When hexagonal titanium diboride (element: B, hole: whole) is calculated with r2SCAN, with a whole hole, the first inflection of the B K edge with a whole hole is 188.3 eV, the first peak of the B K edge with a whole hole is 192.0 eV, the cross-section at the first peak of the B K edge with a whole hole is 1.977 Mb and the tallest peak of the B K edge with a whole hole is 197.6 eV.